Computed values

Calculations on Na2KVF6 [Fm-3m] with RPBE yield an electronic DOS in a window of about ±0.2 eV centered on the Fermi energy of 0.752 states/eV per atom, a spin polarization ratio near the Fermi energy of 100 % and a largest on-site spin moment of 1.861 Bohr magnetons.
With GGA-PBEsol, we obtain for FeB-type hafnium monosilicide (uniaxial [100] strain of +2%, laterally clamped) an electronic DOS in a window of about ±0.2 eV centered on the Fermi energy of 0.235 states/eV per atom, a strain energy per atom of 5.011 meV per atom and a uniaxial tensile stress (negative in compression) of 4.809 GPa.
Calculations on Ca2PdO2Cl2 [I4/mmm] with GGA-PBEsol (remark: doubtful) yield an electronic DOS in a window of about ±0.2 eV centered on the Fermi energy of 0.280 states/eV per atom.
Calculations on IrAg2CuAl2 [P-4m2] (at 4 gigapascals) with GGA-PBEsol yield an electronic DOS in a window of about ±0.2 eV centered on the Fermi energy of 0.334 states/eV per atom.
Calculations on SnSi3C2Ge2 [Cm] with GGA-PBE yield an electronic DOS in a window of about ±0.2 eV centered on the Fermi energy of 0.099 states/eV per atom.
With GGA-PBEsol, we obtain for NbW [Cmmm] an electronic DOS in a window of about ±0.2 eV centered on the Fermi energy of 0.597 states/eV per atom and an energy relative to the Cmme phase of -14.85 meV per atom.
Calculations on Rb2PdAgF6 [I4/mmm] (-2% uniaxial deformation along [001]) with GGA-PBEsol yield an electronic DOS in a window of about ±0.2 eV centered on the Fermi energy of 0.373 states/eV per atom, a strain energy per atom of 1.418 meV per atom and a uniaxial tensile stress (negative in compression) of -1.512 GPa.
With PW91, we obtain for BaZrTe3 [P63/mmc] an electronic DOS in a window of about ±0.2 eV centered on the Fermi energy of 0.394 states/eV per atom.
Calculations on an atomically thin sheet of vanadium ditelluride with r²SCAN (remark: doubtful) yield an electronic DOS in a window of about ±0.2 eV centered on the Fermi energy of 0.605 states/eV per atom and a spin polarization ratio near the Fermi energy of 74.56 %.
Calculations on Rb4CuPBr3 [P-6m2] (at 0.5 gigapascals) with GGA-PBE yield an electronic DOS in a window of about ±0.2 eV centered on the Fermi energy of 0.231 states/eV per atom and a largest on-site spin moment of 0.024 Bohr magnetons.
Calculations on copper(II) selenide [P63/mmc] (initialized in the NiAs-type phase) with PBE+D3(BJ) yield an electronic DOS in a window of about ±0.2 eV centered on the Fermi energy of 0.599 states/eV per atom, a mean carrier speed at the Fermi energy of 5.667 10⁵ m/s and an energy relative to the P63/mmc phase of -4.19 meV per atom.
Calculations on δ′-dititanium nitride (under biaxial strain of -1% in the (100) plane) with r²SCAN yield an electronic DOS in a window of about ±0.2 eV centered on the Fermi energy of 0.425 states/eV per atom.
Calculations on VMnZn6 [P4/mmm] (-2.4% biaxial strain in the (001) plane, other dimensions held) with AM05 yield an electronic DOS in a window of about ±0.2 eV centered on the Fermi energy of 0.415 states/eV per atom, a spin polarization ratio near the Fermi energy of 4.24 % and a largest on-site spin moment of 2.226 Bohr magnetons.
With GGA-PBEsol, we obtain for an atomically thin sheet of TaWMoS6 (in-plane strain: +2.4%, biaxial) an electronic DOS in a window of about ±0.2 eV centered on the Fermi energy of 0.265 states/eV per atom, a strain energy per atom of 17.55 meV per atom and an average in-plane stress σ2D (+ tensile, − compressive) of 3.730 N/m.
Calculations on TaNiAl2 [I4/mmm] (at 4.5 gigapascals) with optB88-vdW yield an electronic DOS in a window of about ±0.2 eV centered on the Fermi energy of 0.824 states/eV per atom and a mean carrier speed at the Fermi energy of 2.664 10⁵ m/s.
With optB86b-vdW, we obtain for beta′-AgZn [Pm-3m] an electronic DOS in a window of about ±0.2 eV centered on the Fermi energy of 0.248 states/eV per atom and a mean carrier speed at the Fermi energy of 14.60 10⁵ m/s.
Calculations on silver(II) fluoride [Fm-3m] with PBE+D3(BJ) yield an electronic DOS in a window of about ±0.2 eV centered on the Fermi energy of 2.025 states/eV per atom, a mean carrier speed at the Fermi energy of 1.051 10⁵ m/s and an energy relative to the Pbca phase of 154.7 meV per atom.
With GGA-PBE, we obtain for In3AuSn [Cm] (uniaxial [010] strain of -3%, laterally clamped) an electronic DOS in a window of about ±0.2 eV centered on the Fermi energy of 0.427 states/eV per atom, a strain energy per atom of 4.084 meV per atom and a uniaxial tensile stress (negative in compression) of -1.585 GPa.
With LDA+SOC, we obtain for yttrium monoiodide [P-3m1] an electronic DOS in a window of about ±0.2 eV centered on the Fermi energy of 1.449 states/eV per atom and a mean carrier speed at the Fermi energy of 2.013 10⁵ m/s.
With GGA-PBEsol, we obtain for Si2CSn [Pmm2] (at 2.5 gigapascals) an electronic DOS in a window of about ±0.2 eV centered on the Fermi energy of 0.244 states/eV per atom and a mean carrier speed at the Fermi energy of 8.504 10⁵ m/s.
Calculations on ZnTiH6 [R-3m] (at 20 gigapascals) with GGA-PBE yield an electronic DOS in a window of about ±0.2 eV centered on the Fermi energy of 0.168 states/eV per atom.
Calculations on WSiC2 [P63mc] (-3% uniaxial strain along [11-20]) with GGA-PBE yield an electronic DOS in a window of about ±0.2 eV centered on the Fermi energy of 0.373 states/eV per atom, a strain energy per atom of 12.45 meV per atom and a uniaxial tensile stress (negative in compression) of -10.82 GPa.
Calculations on Co6PbSb [P4/mmm] with GGA-PBEsol yield an electronic DOS in a window of about ±0.2 eV centered on the Fermi energy of 1.647 states/eV per atom, a spin polarization ratio near the Fermi energy of -79.00 % and a largest on-site spin moment of 1.087 Bohr magnetons.
With DFT-LDA, we obtain for Zn3CTe [Pmmm] (at 8 GPa) an electronic DOS in a window of about ±0.2 eV centered on the Fermi energy of 0.202 states/eV per atom.
Calculations on Ru2FeV [Fm-3m] (at the lattice parameters of Ru2FeSn) with r²SCAN yield an electronic DOS in a window of about ±0.2 eV centered on the Fermi energy of 0.350 states/eV per atom, a mean carrier speed at the Fermi energy of 3.698 10⁵ m/s, a spin polarization ratio near the Fermi energy of -28.36 % and a largest on-site spin moment of 3.495 Bohr magnetons.
Calculations on PbCNi3 [Pm-3m] with GGA-PBE yield an electronic DOS in a window of about ±0.2 eV centered on the Fermi energy of 0.763 states/eV per atom, a Hill shear modulus of 39.38 GPa, a Young's modulus E in the Hill approximation of 109.2 GPa, a c11 of 246.8 GPa, a c12 of 118.2 GPa and a c44 of 28.03 GPa.
With r2SCAN+rVV10, we obtain for ReCrS4 [P-6m2] an electronic DOS in a window of about ±0.2 eV centered on the Fermi energy of 0.644 states/eV per atom.
Calculations on GeGa2Te4 [I-4m2] (at the lattice parameters of GeSc2Te4) with GGA-PBEsol yield an electronic DOS in a window of about ±0.2 eV centered on the Fermi energy of 0.600 states/eV per atom.
With r²SCAN, we obtain for dhcp aluminum (under biaxial strain of +2% in the (0001) plane) an electronic DOS in a window of about ±0.2 eV centered on the Fermi energy of 0.378 states/eV per atom, a mean carrier speed at the Fermi energy of 13.57 10⁵ m/s, a strain energy per atom of 6.955 meV per atom and an average in-plane stress (tensile positive) of 2.986 GPa.
With r²SCAN, we obtain for W2N [P-31m] (-2% biaxial strain in the (0001) plane) an electronic DOS in a window of about ±0.2 eV centered on the Fermi energy of 0.663 states/eV per atom.
With GGA-PBEsol, we obtain for NiAs-type nickel(II) telluride [P63/mmc] ((0001) in-plane biaxial strain of -1.5%, no out-of-plane cell relaxation) an electronic DOS in a window of about ±0.2 eV centered on the Fermi energy of 0.575 states/eV per atom, a strain energy per atom of 7.443 meV per atom and an average in-plane stress (tensile positive) of -4.580 GPa.
With r²SCAN, we obtain for platinum [Fm-3m] an electronic DOS in a window of about ±0.2 eV centered on the Fermi energy of 1.775 states/eV per atom and a mean carrier speed at the Fermi energy of 4.184 10⁵ m/s.